First-principles data

1. AlH6Lu (space group No. 225): SevenNet-0 (machine-learned potential) shear modulus (Hill average) 22.87 GPa, Young's modulus (Hill average) 59.79 GPa, elastic constant C11 125.4 GPa, elastic constant C12 14.75 GPa, elastic constant C44 11.44 GPa, highest zone-centre vibration of the computed cell 2086 cm⁻¹
2. As4Ba3In2 (space group No. 12): PET-MAD-S 1.6 (machine-learned potential) shear modulus (Hill average) 15.46 GPa, Young's modulus (Hill average) 40.00 GPa, Poisson's ratio (Hill average) 0.294, longitudinal speed of sound in a polycrystal 3.116 km/s, transverse speed of sound in a polycrystal 1.684 km/s, elastic Debye temperature 176.5 K
3. C6Ca3Mg (space group No. 6): PET-MAD-S 1.6 (machine-learned potential) shear modulus (Hill average) 24.56 GPa, Young's modulus (Hill average) 66.42 GPa, highest zone-centre vibration of the computed cell 1751 cm⁻¹, Poisson's ratio (Hill average) 0.352, longitudinal speed of sound in a polycrystal 6.872 km/s, transverse speed of sound in a polycrystal 3.280 km/s
4. CaCoSb2 (space group No. 129): PET-OMat-S (machine-learned potential) shear modulus (Hill average) 17.12 GPa, Young's modulus (Hill average) 46.17 GPa, elastic constant C11 111.1 GPa, elastic constant C12 48.78 GPa, elastic constant C13 25.95 GPa, elastic constant C33 62.31 GPa
5. Hf3S2Se6Ti (space group No. 5): PET-OMAD-S+D3(BJ) (machine-learned potential) shear modulus (Hill average) 33.70 GPa, Young's modulus (Hill average) 80.99 GPa, Poisson's ratio (Hill average) 0.201
6. AlB3In2P3Sb3 (space group No. 157): PET-OMAD-S (machine-learned potential) shear modulus (Hill average) 45.75 GPa, Young's modulus (Hill average) 114.9 GPa, highest zone-centre vibration of the computed cell 653.1 cm⁻¹, energy of mixing from InBPSb and AlBPSb in the P3m1 structure -2.746 meV/atom, Poisson's ratio (Hill average) 0.256, Vickers hardness (empirical estimate) 6.908 GPa
7. Sr2P (space group Fd-3m): MACE-MPA-0 (machine-learned potential) shear modulus (Hill average) 11.71 GPa, Young's modulus (Hill average) 29.68 GPa, elastic constant C11 34.13 GPa, elastic constant C12 14.83 GPa, elastic constant C44 13.33 GPa, Poisson's ratio (Hill average) 0.267
8. FeCuO3 (space group R-3): PET-OMat-S+D3(BJ) (machine-learned potential) (remark: not the ground state) shear modulus (Hill average) 76.87 GPa, Young's modulus (Hill average) 202.1 GPa, elastic constant C11 291.4 GPa, elastic constant C12 145.4 GPa, elastic constant C13 127.9 GPa, elastic constant C33 256.5 GPa
9. Cs2KMg2Te4Tl (space group No. 8): PET-OMAD-S (machine-learned potential) shear modulus (Hill average) 6.31 GPa, Young's modulus (Hill average) 16.30 GPa, highest zone-centre vibration of the computed cell 256.7 cm⁻¹, Poisson's ratio (Hill average) 0.291, longitudinal speed of sound in a polycrystal 2.207 km/s, transverse speed of sound in a polycrystal 1.198 km/s
10. AgInSeTe (space group No. 9): PBEsol shear modulus (Hill average) 14.29 GPa, Young's modulus (Hill average) 39.04 GPa, Poisson's ratio (Hill average) 0.366, longitudinal speed of sound in a polycrystal 3.380 km/s, transverse speed of sound in a polycrystal 1.552 km/s, elastic Debye temperature 167.5 K
11. Sb2TeSe2 (space group C2/m): rev-vdW-DF2 shear modulus (Hill average) 21.87 GPa, Young's modulus (Hill average) 54.45 GPa, highest zone-centre vibration of the computed cell 189.1 cm⁻¹, energy of mixing from Sb2Te3 and Sb2Se3 in the R-3m structure -7.105 meV/atom, Poisson's ratio (Hill average) 0.245, longitudinal speed of sound in a polycrystal 3.270 km/s
12. Be3Te7Zn4 (space group No. 160): PET-OMat-S (machine-learned potential) shear modulus (Hill average) 26.50 GPa, Young's modulus (Hill average) 67.05 GPa, elastic constant C11 86.29 GPa, elastic constant C12 29.84 GPa, elastic constant C13 24.23 GPa, elastic constant C33 98.94 GPa
13. Cu3NiPtSc3 (space group No. 190): PET-OMat-S (machine-learned potential) shear modulus (Hill average) 34.65 GPa, Young's modulus (Hill average) 93.18 GPa, highest zone-centre vibration of the computed cell 288.3 cm⁻¹, energy of mixing from Sc3Ni2Cu3 and Sc3Pt2Cu3 in the P-62m structure 9.346 meV/atom, Poisson's ratio (Hill average) 0.345, longitudinal speed of sound in a polycrystal 4.498 km/s
14. Ge4TeSe3 (space group Pm-3m): rev-vdW-DF2 shear modulus (Hill average) 44.59 GPa, Young's modulus (Hill average) 106.5 GPa, highest zone-centre vibration of the computed cell 120.6 cm⁻¹, Poisson's ratio (Hill average) 0.194, longitudinal speed of sound in a polycrystal 4.503 km/s, transverse speed of sound in a polycrystal 2.775 km/s
15. SnGe2SiSe7S (space group P1): PET-OMat-S (machine-learned potential) shear modulus (Hill average) 9.50 GPa, Young's modulus (Hill average) 23.38 GPa, highest zone-centre vibration of the computed cell 487.9 cm⁻¹, energy of mixing from SnGe2SiSe8 and SnGe2SiS8 in the P2 structure -2.169 meV/atom, Poisson's ratio (Hill average) 0.230, longitudinal speed of sound in a polycrystal 2.594 km/s
16. SSb4Se3Te4 (space group No. 1): PET-OMAD-S+D3(BJ) (machine-learned potential) shear modulus (Hill average) 16.55 GPa, Young's modulus (Hill average) 44.05 GPa, highest zone-centre vibration of the computed cell 275.4 cm⁻¹, Poisson's ratio (Hill average) 0.331, longitudinal speed of sound in a polycrystal 3.127 km/s, transverse speed of sound in a polycrystal 1.572 km/s
17. CIn2S (space group No. 115): HSE06 shear modulus (Hill average) 40.87 GPa, Young's modulus (Hill average) 106.3 GPa, elastic constant C11 167.1 GPa, elastic constant C12 29.76 GPa, elastic constant C13 67.82 GPa, elastic constant C33 132.9 GPa
18. CuCd2GaS4 (space group I-42m): PET-OMat-S (machine-learned potential) shear modulus (Hill average) 24.03 GPa, Young's modulus (Hill average) 63.85 GPa, elastic constant C11 79.99 GPa, elastic constant C12 50.92 GPa, elastic constant C13 52.63 GPa, elastic constant C33 86.68 GPa
19. AlK2LiP2 (space group No. 72): PET-OMAD-S (machine-learned potential) shear modulus (Hill average) 21.96 GPa, Young's modulus (Hill average) 52.94 GPa, Poisson's ratio (Hill average) 0.206, longitudinal speed of sound in a polycrystal 5.259 km/s, transverse speed of sound in a polycrystal 3.201 km/s, elastic Debye temperature 373.0 K
20. NiRhVZn (space group No. 99): PET-OMat-S (machine-learned potential) shear modulus (Hill average) 56.01 GPa, Young's modulus (Hill average) 151.4 GPa, elastic constant C11 237.0 GPa, elastic constant C12 110.7 GPa, elastic constant C13 158.7 GPa, elastic constant C33 195.1 GPa
21. Co2PdSc3 (space group No. 123): SevenNet-0 (machine-learned potential) shear modulus (Hill average) 25.40 GPa, Young's modulus (Hill average) 71.59 GPa, elastic constant C11 161.0 GPa, elastic constant C12 114.7 GPa, elastic constant C13 119.5 GPa, elastic constant C33 155.7 GPa
22. Cl8F3HLa4 (space group No. 44): SevenNet-0+D3(BJ) (machine-learned potential) shear modulus (Hill average) 14.06 GPa, Young's modulus (Hill average) 36.20 GPa, highest zone-centre vibration of the computed cell 1214 cm⁻¹, energy of mixing from LaHCl2 and LaFCl2 in the P63/mmc structure 4.123 meV/atom, Poisson's ratio (Hill average) 0.288
23. BaSrGa4Te8 (space group C222): MACE-MPA-0 (machine-learned potential) shear modulus (Hill average) 14.31 GPa, Young's modulus (Hill average) 35.32 GPa, highest zone-centre vibration of the computed cell 212.9 cm⁻¹, energy of mixing from SrGa2Te4 and BaGa2Te4 in the Cccm structure 1.298 meV/atom, Poisson's ratio (Hill average) 0.234, longitudinal speed of sound in a polycrystal 2.848 km/s
24. Cd2S2SeZn (space group No. 36): MACE-MPA-0 (machine-learned potential) shear modulus (Hill average) 18.45 GPa, Young's modulus (Hill average) 49.48 GPa, Poisson's ratio (Hill average) 0.341, longitudinal speed of sound in a polycrystal 4.019 km/s, transverse speed of sound in a polycrystal 1.974 km/s, elastic Debye temperature 224.7 K
25. CaCuScSe3 (space group No. 11): MACE-MPA-0 (machine-learned potential) shear modulus (Hill average) 26.17 GPa, Young's modulus (Hill average) 66.94 GPa, Poisson's ratio (Hill average) 0.279, longitudinal speed of sound in a polycrystal 4.236 km/s, transverse speed of sound in a polycrystal 2.345 km/s, elastic Debye temperature 275.9 K
26. BrI5Ir2 (space group No. 8): rVV10 shear modulus (Hill average) 12.41 GPa, Young's modulus (Hill average) 31.85 GPa, highest zone-centre vibration of the computed cell 179.2 cm⁻¹, energy of mixing from IrI3 and IrBr3 in the C2/m structure 4.066 meV/atom, Poisson's ratio (Hill average) 0.283
27. CGe2Si9Sn2 (space group No. 8): PET-OMat-S (machine-learned potential) shear modulus (Hill average) 46.56 GPa, Young's modulus (Hill average) 115.9 GPa, highest zone-centre vibration of the computed cell 669.9 cm⁻¹, energy of mixing from Ge4Si9C and Sn4Si9C in the Cm structure 8.617 meV/atom, Poisson's ratio (Hill average) 0.244, longitudinal speed of sound in a polycrystal 6.089 km/s
28. AlN2Ta (space group No. 156): PET-OMat-S (machine-learned potential) shear modulus (Hill average) 99.37 GPa, Young's modulus (Hill average) 258.6 GPa, elastic constant C11 341.4 GPa, elastic constant C12 188.0 GPa, elastic constant C13 105.5 GPa, elastic constant C33 475.6 GPa
29. double perovskite CrNbO6Sr2: HSE06 (remark: not the ground state) shear modulus (Hill average) 112.9 GPa, Young's modulus (Hill average) 280.8 GPa, elastic constant C11 351.8 GPa, elastic constant C12 97.78 GPa, elastic constant C44 104.4 GPa, largest spin moment on one atom 2.799 μB
30. K2Na2O4Th (space group No. 12): PBEsol shear modulus (Hill average) 23.77 GPa, Young's modulus (Hill average) 60.62 GPa, Poisson's ratio (Hill average) 0.275, longitudinal speed of sound in a polycrystal 4.262 km/s, transverse speed of sound in a polycrystal 2.374 km/s
31. CsSrSbBr6 (space group P312): PET-MAD-S 1.6 (machine-learned potential) shear modulus (Hill average) 3.21 GPa, Young's modulus (Hill average) 8.80 GPa, elastic constant C11 20.04 GPa, elastic constant C12 14.01 GPa, elastic constant C13 9.35 GPa, elastic constant C33 9.68 GPa
32. AuIn3N4Sr4 (space group No. 107): SevenNet-0 (machine-learned potential) shear modulus (Hill average) 25.39 GPa, Young's modulus (Hill average) 66.52 GPa, highest zone-centre vibration of the computed cell 479.8 cm⁻¹, energy of mixing from SrInN and SrAuN in the P4/nmm structure -46.53 meV/atom, Poisson's ratio (Hill average) 0.310, longitudinal speed of sound in a polycrystal 3.794 km/s